* RhPdCuIn (F-43m, No. 216), Rh_{Cu}^0, 32-site supercell, all Δμ = 0 relative to the elemental phases: DFT (PBEsol) (remark: doubtful) E_f 1.11 eV
* Mg2ScTi3S8 (R-3m, No. 166), As_{S} (next to 1 Mg and 3 Ti), substituted fraction x = 1/16: DFT-LDA (remark: doubtful: it includes the strain energy of another functional's geometry) energy of substitution 1.86 eV
* CoPt2Al (I4/mmm, No. 139), In_{Al}, substituted fraction x = 1/8: DFT (PBEsol) mean density of states in a window of roughly ±0.4 eV centred on E_F 0.738 states/eV per atom, DOS spin polarization near E_F -58.05 %, net μ_spin per cell 15.92 μ_B, maximum site-projected spin moment 1.697 μ_B
* Cd5HgSeTe5 (P3m1, No. 156), Zn_{Hg}, substituted fraction x = 1/4: r2SCAN meta-GGA unit-cell parameter a 4.573 angstrom, cell parameter along the c axis 22.47 angstrom, mean dopant-site bond length (CN = 4) 2.678 angstrom, relative change in volume per atom -0.907 %
* Sr2Ag2PBi (P3m1), (11-20) surface, 9.3 Å film: HSE06 hybrid DFT calculated band-gap energy 1.12 eV
* Sr2CoPtO6 (I4/m), (100) surface, 10.5 Å film: HISS net magnetic moment μ 0.30 μB per atom
* CuSnSbSe3 (P21/m, No. 11), v_{Sb}^0, 24-site supercell, all Δμ = 0 relative to the elemental phases: r2SCAN meta-GGA E_f 0.52 eV
* SnTeS4 (Pmn21, No. 31): TASK hole conductivity effective mass (directional harmonic mean) 0.761 mₑ
* Fr3RbCu4 (Pmmm): HSE06 hybrid DFT calculated band-gap energy 0.00 eV
* MgSc2Ni (P4/mmm, No. 123), Sc_{Ni}^0, 32-atom supercell: optPBE-vdW mean density of states in a window of roughly ±0.4 eV centred on E_F 0.934 states/eV per atom
* stannite Cu2CdSnSe4, Mn_{Cu}, 25% Mn substitution: HISS (remark: doubtful: the moment doesn't fit the electron count, so bands are partly filled on this k-mesh) calculated maximum bandgap in the neighbourhood of the Fermi energy 0.825 eV, calculated E_gap (HOMO-LUMO) 0.000 eV, net μ_spin per cell 4.75 μ_B, maximum site-projected spin moment 4.581 μ_B; vs expt.: undoped Cu2CdSnSe4 (tetragonal, I-42m): band gap = 0.96 eV
* Ga2S2Te (I41md, No. 109), As_{Te}, substituted fraction x = 1/6: SevenNet-l3i5 (machine-learned potential) energy of substitution 1.11 eV
* CoFCl (P21/m): HSE06 hybrid DFT (remark: doubtful: it includes the strain energy of another functional's geometry) ΔE_f -1.89 eV/atom
* Ga5PAs3Sb (Imm2), (010) surface, 6.1 Å film: r2SCAN+D3(BJ) calculated band-gap energy 0.16 eV
* FeCu8 (I4/mmm, No. 139): vdW-DF2 (remark: not the ground state) net magnetic moment μ 0.27 μB per atom
* MoN (P3m1, No. 156), vanadium-on-Mo substitution, substituted fraction x = 1/18: DFT (PBEsol) energy of substitution -1.89 eV
* Au5Zn2Ga2 (C2/m), (001) surface, 10.5 Å film: DFT (PBEsol) E_vac − E_F 4.46 eV
* Ti2HgBr4 (C2/m, No. 12): HISS calculated minimum vertical band gap 0.688 eV, hole conductivity effective mass (directional harmonic mean) 0.954 mₑ
* Co2Pt2Ni3(100) surface (C2/m, No. 12), 4.0 Å thick film: HSE12s net magnetic moment μ 1.25 μB per atom
* Ba6NiCu (P-31c, No. 163): r2SCAN meta-GGA unit-cell parameter a 7.848 angstrom, cell parameter along the c axis 15.08 angstrom, ρ 3.908 g/cm³, nearest-neighbor distance averaged over all atoms 3.132 angstrom, minimum nearest-neighbour distance 3.113 angstrom
* CoNi3Al4 (Cmmm, No. 65), Zn_{Al}, 6.25% Zn substitution: HISS mean density of states in a window of roughly ±0.4 eV centred on E_F 0.198 states/eV per atom, DOS spin polarization near E_F 8.01 %, maximum site-projected spin moment 1.548 μ_B
* Ga4Al4P5As3 (Pmm2), neutral P-on-Ga antisite (site 2 of 4), 32-atom cell, from the pure elements: DFT (PBEsol) E_f 2.32 eV
* ScRh2Si(100) surface (I4/mmm, No. 139), 8.2 Å thick film: HSE06 hybrid DFT (remark: doubtful: it includes the strain energy of another functional's geometry) specific surface energy 1.71 J m⁻²
* Cs2TiF4Cl2 (C2/m), (010) surface, 6.9 Å film: DFT-LDA calculated band-gap energy 3.33 eV